r2SCAN run on amorphous oxide with a metal composition of In:Ga:Zn = 3:2:1, In atom (bonded to 5 O; 3.00 Å from the defect) at interstitial H (charge -1; as H on metal; nearest metals Ga at 1.6 Å, Ga at 2.9 Å, In at 3.0 Å, Zn at 3.5 Å and Ga at 3.5 Å) (remark: such values missed their lab check, which had only other elements; a learned potential made the glass; usually not the lowest form at this charge; the sign means little, as η is near 1) finished: quadrupole coupling C_Q of ¹¹⁵In = -209 MHz, field-gradient asymmetry η = 0.95
LAK on r2SCAN geometries run on amorphous oxide with a metal composition of In:Ga:Zn = 1:1:4, In atom (with a share of the trapped electrons; neighbours O at 2.07, 2.12, 2.30 and 2.40 Å; nearest metal In at 2.75 Å; 2.91 Å from the defect) at interstitial H (charge -1; as a hydroxyl; nearest metals Zn at 2.5 Å, In at 2.6 Å, Zn at 2.9 Å, In at 2.9 Å and Zn at 3.4 Å) (remark: such values missed their lab check, which had only other elements; a learned potential made the glass; metals trap two of the electrons, and in HSE06 such forms are almost never as stable as charge +1; includes a lasting rearrangement of the glass) finished: quadrupole coupling C_Q of ¹¹⁵In = -342 MHz, field-gradient asymmetry η = 0.45
r2SCAN run on amorphous oxide with a metal composition of In:Ga:Zn = 3:1:1, In atom (bonded to 5 O; 3.22 Å from the defect) at an O vacancy with one H 3.6 Å away (charge -1; as H on metal; the missing O was bonded to 2 In and 1 Zn; the metals nearest to the vacant site are In at 1.6 Å, In at 2.1 Å, In at 2.2 Å, Zn at 2.6 Å and Zn at 3.1 Å) (remark: such values missed their lab check, which had only other elements; a learned potential made the glass; it may ionize in a larger cell; metals trap two of the electrons, and in HSE06 such forms are almost never as stable as charge +1) finished: quadrupole coupling C_Q of ¹¹⁵In = -318 MHz, field-gradient asymmetry η = 0.54
LAK on r2SCAN geometries run on amorphous oxide with a metal composition of In:Ga:Zn = 10:1:1, In atom (bonded to 6 O; 3.44 Å from the defect) at an O vacancy holding one H (charge -1; as H on metal; the missing O was bonded to 3 In and 1 Zn; nearest metals In at 2.1 Å, In at 2.1 Å, Zn at 2.2 Å, In at 2.6 Å and Zn at 3.7 Å) (remark: such values missed their lab check, which had only other elements; a learned potential made the glass; it may ionize in a larger cell; metals trap two of the electrons, and in HSE06 such forms are almost never as stable as charge +1) finished: quadrupole coupling C_Q of ¹¹⁵In = 151 MHz
LAK on r2SCAN geometries run on amorphous oxide with a metal composition of In:Ga:Zn = 4:1:1, In atom (neighbours O at 2.17, 2.21, 2.24, 2.25 and 2.26 Å; H at 1.85 Å; nearest metal Ga at 3.20 Å; 1.85 Å from the defect) at an O vacancy with one H 3.7 Å away (charge -1; as H on metal; the missing O was bonded to 4 In; the metals nearest to the vacant site are Ga at 1.7 Å, In at 1.7 Å, In at 1.8 Å, In at 3.2 Å and Zn at 3.6 Å) (remark: such values missed their lab check, which had only other elements; a learned potential made the glass; it may ionize in a larger cell; metals trap two of the electrons, and in HSE06 such forms are almost never as stable as charge +1) finished: quadrupole coupling C_Q of ¹¹⁵In = 166 MHz, field-gradient asymmetry η = 0.75
LAK on r2SCAN geometries run on amorphous oxide with a metal composition of In:Ga:Zn = 5:1:6, In atom (bonded to 6 O at 2.08 to 2.38 Å), pristine structure from quench run 5 (remark: such values missed their lab check, which had only other elements; a learned potential made the glass) finished: quadrupole coupling C_Q of ¹¹⁵In = 173 MHz
LAK on r2SCAN geometries run on amorphous In-Zn oxide (In:Zn = 1:2), In atom (bonded to 5 O; to 6 O without the defect; 3.80 Å from the defect) at interstitial H (charge -1; as H on metal; nearest metals Zn at 1.7 Å, Zn at 1.8 Å, In at 2.9 Å, Zn at 3.0 Å and Zn at 3.2 Å) (remark: such values missed their lab check, which had only other elements; a learned potential made the glass; usually not the lowest form at this charge) finished: quadrupole coupling C_Q of ¹¹⁵In = 138 MHz
r2SCAN with semicore states run on amorphous oxide with a metal composition of In:Ga:Zn = 1:2:1, In atom (bonded to 6 O at 2.10 to 2.39 Å), pristine structure from quench run 8 (remark: such values missed their lab check, which had only other elements; a learned potential made the glass) finished: quadrupole coupling C_Q of ¹¹⁵In = -127 MHz
LAK on r2SCAN geometries run on amorphous oxide with a metal composition of In:Ga:Zn = 5:1:3, In atom (bonded to 5 O; to 6 O without the defect; 2.17 Å from the defect) at an O vacancy (charge +2; the missing O was bonded to 1 In and 3 Zn; nearest metals Zn at 2.2 Å, In at 2.2 Å, Zn at 2.3 Å, Zn at 2.3 Å and In at 2.8 Å) (remark: such values missed their lab check, which had only other elements; a learned potential made the glass) finished: quadrupole coupling C_Q of ¹¹⁵In = 154 MHz
r2SCAN run on amorphous In2O3, In atom (neighbours O at 2.07, 2.18, 2.18, 2.29 and 2.31 Å; H at 1.91 Å; nearest metal In at 3.16 Å; 1.91 Å from the defect) at an O vacancy holding two H (charge 0; as two H on metals; the missing O was bonded to 4 In; nearest metals In at 2.1 Å, In at 2.2 Å, In at 2.4 Å, In at 2.9 Å and In at 3.9 Å) (remark: such values missed their lab check, which had only other elements; a learned potential made the glass) finished: quadrupole coupling C_Q of ¹¹⁵In = -225 MHz, field-gradient asymmetry η = 0.88
r2SCAN run on amorphous In-Zn oxide (In:Zn = 5:1), In atom (bonded to 6 O; 2.52 Å from the defect) at interstitial H (charge -1; as a hydroxyl; nearest metals Zn at 2.4 Å, Zn at 2.4 Å, Zn at 2.5 Å, In at 2.5 Å and In at 3.1 Å) (remark: such values missed their lab check, which had only other elements; a learned potential made the glass; metals trap two of the electrons, and in HSE06 such forms are almost never as stable as charge +1; includes a lasting rearrangement of the glass) finished: quadrupole coupling C_Q of ¹¹⁵In = -151 MHz, field-gradient asymmetry η = 0.51
HSE06 on r2SCAN geometries run on amorphous In-Ga-O with In:Ga = 3:1, In atom (bonded to 6 O; 3.22 Å from the defect) at an O vacancy (charge +2; the missing O was bonded to 2 In and 1 Ga; nearest metals Ga at 2.0 Å, In at 2.5 Å, In at 3.0 Å, In at 3.2 Å and Ga at 3.4 Å) (remark: such values missed their lab check, which had only other elements; a learned potential made the glass; includes a lasting rearrangement of the glass) finished: quadrupole coupling C_Q of ¹¹⁵In = -179 MHz